Simulation summary

Calculations on an O atom (of a hydroxyl; neighbours Zn at 1.96 Å (which has 4 O), In at 2.21 Å (6 O), In at 2.39 Å (6 O); H at 1.009 Å; 1.01 Å from the defect) at interstitial H (charge +1; as a hydroxyl; nearest metals Zn at 2.4 Å, In at 2.6 Å, In at 2.7 Å, In at 2.8 Å and Zn at 2.8 Å) in a-In-Zn-O (cation ratio In:Zn = 5:1) (1 eV broadening applied, energy calibrant: measured ZnO peak) with r2SCAN with half a core hole (remark: not checked against measurements; a learned potential made the glass) yield a peak cross-section of the O K-edge absorption (1st of 3 peaks) of 0.62 Mb, a peak cross-section of the O K-edge absorption (2nd of 3 peaks) of 1.41 Mb and a peak cross-section of the O K-edge absorption (3rd of 3 peaks) of 1.12 Mb.
Calculations on an O atom (neighbours Ga at 1.87 Å (which has 4 O), Ga at 1.87 Å (4 O), Ga at 1.92 Å (4 O)) in amorphous In-Ga-Zn oxide (In:Ga:Zn = 2:3:1) (defect-free, quenched sample 8, 1 eV broadening, energy scale calibrated to ZnO's measured peak) with LAK with a full core hole on r2SCAN geometries (remark: not checked against measurements; a learned potential made the glass) yield a peak cross-section of the O K-edge absorption (1st of 3 peaks) of 1.37 Mb, a peak cross-section of the O K-edge absorption (2nd of 3 peaks) of 0.62 Mb and a peak cross-section of the O K-edge absorption (3rd of 3 peaks) of 0.44 Mb.
Calculations on an O atom (neighbours Ga at 1.88 Å (which has 3 O), Zn at 1.92 Å (4 O), In at 2.09 Å (5 O); 2.92 Å from the defect) at an O vacancy (charge 0; the missing O was bonded to 3 Ga and 1 Zn; nearest metals Ga at 1.4 Å, Ga at 1.8 Å, Ga at 2.4 Å, Zn at 2.5 Å and Ga at 3.7 Å) in a-InGaZnO (In:Ga:Zn = 1:4:1) (1 eV broadening applied, energy calibrant: measured ZnO peak) with LAK with a full core hole on r2SCAN geometries (remark: not checked against measurements; a learned potential made the glass) yield a peak cross-section of the O K-edge absorption (1st of 4 peaks) of 0.93 Mb, a peak cross-section of the O K-edge absorption (2nd of 4 peaks) of 0.73 Mb, a peak cross-section of the O K-edge absorption (3rd of 4 peaks) of 0.53 Mb and a peak cross-section of the O K-edge absorption (4th of 4 peaks) of 0.44 Mb.
With r2SCAN with half a core hole, we obtain for an O atom (neighbours Ga at 1.81 Å (which has 4 O), Ga at 1.85 Å (4 O), Zn at 1.96 Å (4 O)) in amorphous InGaZnO4 with a low mass density of 4.75 g cm⁻³ (quenched structure 5, no defects, broadening of 1 eV, energy axis shifted so the ZnO peak matches experiment) (remark: not checked against measurements; a learned potential made the glass) a peak cross-section of the O K-edge absorption (1st of 2 peaks) of 1.12 Mb and a peak cross-section of the O K-edge absorption (2nd of 2 peaks) of 1.23 Mb.
Calculations on an O atom (of a hydroxyl; neighbours Zn at 2.20 Å (which has 5 O), In at 2.25 Å (6 O), In at 2.32 Å (5 O), In at 2.46 Å (6 O); H at 0.975 Å; 0.98 Å from the defect) at interstitial H (charge +1; as a hydroxyl; nearest metals Zn at 2.6 Å, In at 2.6 Å, In at 2.7 Å, In at 2.7 Å and In at 2.8 Å) in a-InGaZnO (In:Ga:Zn = 5:1:3) (1 eV broadening applied, energy calibrant: measured ZnO peak) with r2SCAN with half a core hole (remark: not checked against measurements; a learned potential made the glass) yield a peak cross-section of the O K-edge absorption (1st of 2 peaks) of 0.63 Mb and a peak cross-section of the O K-edge absorption (2nd of 2 peaks) of 1.56 Mb.
With r2SCAN with a full core hole, we obtain for an O atom (neighbours In at 2.01 Å (which has 4 O), In at 2.11 Å (6 O), In at 2.13 Å (6 O)) in amorphous In-Ga-Zn oxide (In:Ga:Zn = 2:1:1) (defect-free, quenched sample 7, 1 eV broadening, energy scale calibrated to ZnO's measured peak) (remark: not checked against measurements; a learned potential made the glass) a peak cross-section of the O K-edge absorption (1st of 3 peaks) of 1.00 Mb, a peak cross-section of the O K-edge absorption (2nd of 3 peaks) of 0.60 Mb and a peak cross-section of the O K-edge absorption (3rd of 3 peaks) of 0.80 Mb.
Calculations on an O atom (neighbours Ga at 1.79 Å (which has 4 O), In at 2.05 Å (5 O), In at 2.22 Å (6 O)) in a-InGaZnO (In:Ga:Zn = 4:1:1) (quenched structure 5, no defects, broadening of 1 eV, energy axis shifted so the ZnO peak matches experiment) with r2SCAN with half a core hole (remark: not checked against measurements; a learned potential made the glass) yield a peak cross-section of the O K-edge absorption (1st of 3 peaks) of 0.99 Mb, a peak cross-section of the O K-edge absorption (2nd of 3 peaks) of 0.89 Mb and a peak cross-section of the O K-edge absorption (3rd of 3 peaks) of 0.50 Mb.
Calculations on an O atom (of a hydroxyl; neighbours Zn at 2.04 Å (which has 4 O), Zn at 2.05 Å (4 O), In at 2.21 Å (6 O); H at 1.005 Å; 1.01 Å from the defect) at interstitial H (charge +1; as a hydroxyl; nearest metals Zn at 2.3 Å, Zn at 2.4 Å, In at 2.7 Å, Zn at 2.9 Å and Zn at 3.2 Å) in a-In-Zn-O (cation ratio In:Zn = 1:3) (1 eV broadening applied, energy calibrant: measured ZnO peak) with r2SCAN with a full core hole (remark: not checked against measurements; a learned potential made the glass; includes a lasting rearrangement of the glass) yield a peak cross-section of the O K-edge absorption (1st of 3 peaks) of 1.21 Mb, a peak cross-section of the O K-edge absorption (2nd of 3 peaks) of 1.10 Mb and a peak cross-section of the O K-edge absorption (3rd of 3 peaks) of 0.42 Mb.
With r2SCAN with a full core hole, we obtain for an O atom (neighbours Ga at 1.87 Å (which has 4 O), Zn at 1.90 Å (3 O), Zn at 2.00 Å (4 O), Zn at 2.38 Å (4 O)) in a-InGaZnO (In:Ga:Zn = 1:1:2) (quenched structure 5, no defects, broadening of 1 eV, energy axis shifted so the ZnO peak matches experiment) (remark: not checked against measurements; a learned potential made the glass) a peak cross-section of the O K-edge absorption (1st of 2 peaks) of 1.41 Mb and a peak cross-section of the O K-edge absorption (2nd of 2 peaks) of 0.43 Mb.
Calculations on an O atom (neighbours Zn at 2.02 Å (which has 4 O), In at 2.10 Å (5 O), In at 2.14 Å (4 O), In at 2.19 Å (6 O)) in amorphous In-Zn oxide (In:Zn = 2:1) (defect-free, quenched sample 6, 1 eV broadening, energy scale calibrated to ZnO's measured peak) with r2SCAN with half a core hole (remark: not checked against measurements; a learned potential made the glass) yield a peak cross-section of the O K-edge absorption (1st of 2 peaks) of 1.04 Mb and a peak cross-section of the O K-edge absorption (2nd of 2 peaks) of 1.25 Mb.
With LAK with a full core hole on r2SCAN geometries, we obtain for an O atom (neighbours Ga at 1.82 Å (which has 4 O), Ga at 1.85 Å (4 O), In at 2.17 Å (5 O)) in a-InGaZnO (In:Ga:Zn = 3:1:2) (quenched structure 5, no defects, broadening of 1 eV, energy axis shifted so the ZnO peak matches experiment) (remark: not checked against measurements; a learned potential made the glass) a peak cross-section of the O K-edge absorption (1st of 2 peaks) of 1.22 Mb and a peak cross-section of the O K-edge absorption (2nd of 2 peaks) of 0.34 Mb.
With LAK with a full core hole on r2SCAN geometries, we obtain for an O atom (neighbours Ga at 1.84 Å (which has 4 O), Ga at 1.86 Å (4 O), Zn at 2.02 Å (4 O)) in a-Ga-Zn-O (cation ratio Ga:Zn = 1:1) (quenched structure 2, no defects, broadening of 1 eV, energy axis shifted so the ZnO peak matches experiment) (remark: not checked against measurements; a learned potential made the glass) a peak cross-section of the O K-edge absorption (1st of 3 peaks) of 1.10 Mb, a peak cross-section of the O K-edge absorption (2nd of 3 peaks) of 1.03 Mb and a peak cross-section of the O K-edge absorption (3rd of 3 peaks) of 0.35 Mb.